Computed values

P on Si's site with added H near the interface of nitrided SiO2 on the polar faces of 4H-SiC (3.3 Å deep on the 4H-SiC side of interface 1, nitrided SiO2/Si-face 4H-SiC(0001)) was studied in HSE06 hybrid DFT (remark: one site in one model; the passivant doesn't stay bonded at the defect; its depth differs with its charge; this method missed its lab check), where its (+2/+1) charge transition level above the VBM of 4H-SiC equals 0.85 eV. the C interstitial near the Al2O3/4H-SiC(0001) interface (3.1 Å inside the a-Al2O3 layer from interface 1, the (0001) Si face of 4H-SiC, (1 Al, 2 O) bonding in the +2 charge state, 4 Al in the -4 charge state) was studied in HSE06 hybrid DFT (remark: one site in one model; a metastable level; its depth differs with its charge; this method missed its lab check), where its (+2/+1) charge transition level above the VBM of 4H-SiC equals 1.10 eV, its +2/+1 defect level measured down from the conduction-band bottom of 4H-SiC equals 2.03 eV, its (+2/+1) charge transition level above the a-Al2O3 VBM equals 3.00 eV, its depth of the (+2/+1) defect level below the conduction band edge of amorphous Al2O3 equals 2.44 eV, its (+1/0) charge transition level above the VBM of 4H-SiC equals 0.99 eV and its +1/0 defect level measured down from the conduction-band bottom of 4H-SiC equals 2.14 eV.